DFT results

Within r2SCAN, orthorhombic dicalcium stannide (001) (9.6 Å film) is found to have a work function φ of 3.10 eV.

Within PBE+D3(BJ), CGeSi2 (11-20) (R3m, #160) (8.4 Å film) is found to have a work function φ of 4.49 eV.

Within HSE06, BaAgAs (P63/mmc) is found to have a calculated smallest valence-to-conduction band gap at the same k-point of 0.647 eV.

Within PBEsol, a substitutional silver impurity at the nickel site (AgNi) in CaNiP2Zn (I-4m2, #119) (1 in 5) is found to have a lattice parameter along the a axis of 3.873 Å, a c-axis lattice parameter of 10.74 Å, an average of the 4 shortest interatomic distances from the doping site of 2.567 Å and a ΔV/V (per-atom volumes) of 3.953 %.

Li4O4W (101) (I4/m, #87) (11.6 Å film) was studied in PBE (remark: doubtful: it includes the strain energy of another functional's geometry), where its surface energy per unit area equals 0.15 J m⁻².

Mg2N4SiSn (I-4, #82) was studied in HSE06+D3(BJ), where its calculated band gap Eg equals 3.27 eV.

TaZr (010) (Cmmm, #65) (14.3 Å film) was studied in PBE, where its work function φ equals 4.00 eV.

NNbTa (P31m, #157) was studied in PBEsol, where its E_f equals -1.09 eV/atom.

Within PBEsol, the (010) surface of Ta3As2P (Imm2) (15.2 Å film) is found to have a calculated band gap Eg of 0.00 eV.

As2BaCo2 (101) (I4/mmm, #139) (3.7 Å film) was studied in PBEsol, where its surface energy per unit area equals 1.10 J m⁻².

Within revPBE, the (010) surface of TiVSi4 (Amm2) (6.9 Å film) is found to have a work function φ of 4.21 eV.

Within revPBE, NaCl-type indium monotelluride (001) (18.9 Å film) is found to have a work function φ of 4.33 eV.

As measured, CaO (Fm-3m) has a mean surface energy of 1.31 J/m² (298 K, surface enthalpy). Within rigid-ion Morse (force field), B1 quicklime (110) (13.7 Å film) is found to have a surface energy per unit area of 1.47 J m⁻².

A substitutional cadmium impurity at the thallium site (CdTl) in C2In2NaTl (P-6m2, #187) (1 in 4) was studied in WC, where its density of states N(E) averaged over approximately EF ± 0.4 eV equals 0.283 states/eV per atom.

IrRuSi4 (11-20) (R-3m, #166) (3.8 Å film) was studied in LDA, where its work function φ equals 4.90 eV.

Within PBEsol, dinickel germanide (11-20) (P63/mmc, #194) (7.9 Å film) is found to have a surface energy per unit area of 1.53 J m⁻².

Within PBE, α-calcium (110) (7.8 Å film) is found to have a surface energy per unit area of 0.53 J m⁻².

Within PBE+D3(BJ), a 2D slab of 2H-tantalum disulfide (1 layer) is found to have a cleaving energy of 0.56 J m⁻².

anatase-type zirconium dioxide (001) (I41/amd, #141) (13.5 Å film) was studied in HSE06@PBE, where its E_vac − E_VBM equals 7.14 eV.

Au3Cd2 (001) (C2/m, #12) (9.5 Å film) was studied in PBEsol, where its work function φ equals 4.51 eV.

Within PET-MAD-S 1.6 (machine-learned potential), rock-salt titanium nitride (001) (Fm-3m, #225) (8.5 Å film) is found to have a surface energy per unit area of 1.30 J m⁻².

L10 FeNi (110) (8.8 Å film) was studied in PBE, where its density of states N(E) averaged over approximately EF ± 0.2 eV equals 0.853 states/eV per atom, its spin polarization around the Fermi energy equals -57.61 % and its highest spin moment of any atom equals 2.917 μB.

A (001) film of SiO2 (about 8 Å thick) was studied in r2SCAN, where its CBM depth below vacuum equals 4.05 eV.

Within PBEsol, a neutral arsenic antisite on the indium site (AsIn) in AlAs3GaIn (P3m1, #156) (24-atom cell, from the pure elements) is found to have a defect formation enthalpy ΔHf of 1.42 eV.

As measured, bulk TiO2 (anatase, I41/amd) has a smallest direct gap of 3.5 eV. Within PBE, titanium dioxide (10-11) (P3121, #152) (3.9 Å film) is found to have a calculated smallest valence-to-conduction band gap at the same k-point of 2.640 eV.

Within PBEsol+D3, AgLi (I41/amd, #141) (remark: doubtful: it includes the strain energy of another functional's geometry) is found to have an E_f of -0.12 eV/atom.

Ag2Al2Cu (001) (Immm, #71) (13.6 Å film) was studied in AM05, where its surface energy per unit area equals 1.47 J m⁻².

A substitutional niobium impurity at the hafnium site (NbHf) (site 2 of 3) in Hf3S7SeZr (P1, #1) (1 in 6) was studied in MS2 (remark: doubtful), where its cell spin magnetic moment equals 1 μB and its highest spin moment of any atom equals 0.696 μB.

Within r2SCAN+D3(BJ), a 2D slab of hexagonal gallium(II) sulfide (2 layers) is found to have a CBM depth below vacuum of 3.87 eV.

Within LDA, Al2GaLi3S6 (C2, #5) (remark: doubtful: it includes the strain energy of another functional's geometry) is found to have an energy of mixing ΔE_mix (reference states: LiAlS2 and LiGaS2, both in space group P-4m2) of 1.585 meV atom⁻¹.

Within PW91, GeO4Sn (010) (Cmmm, #65) (13.1 Å film) is found to have a calculated smallest valence-to-conduction band gap at the same k-point of 0.923 eV.

A neutral missing oxygen atom (VO) (site 2 of 4) in Hf2O8SiSn (Cmm2, #35) (24-atom cell) was studied in HSE06@PBE, where its calculated largest gap near EF equals 3.751 eV and its calculated highest occupied to lowest unoccupied eigenvalue gap equals 3.751 eV.